Simulation summary

Nb3As (Pm-3n) / HSEsol / wavenumber of the lowest-lying optical phonon at the Brillouin zone centre (negative if imaginary): 120.4 1/cm
TaW4 (R-3m), +2% biaxial strain in the (11-20) plane, other dimensions held / HSE / wavenumber of the lowest-lying optical phonon at the Brillouin zone centre (negative if imaginary): 158.0 1/cm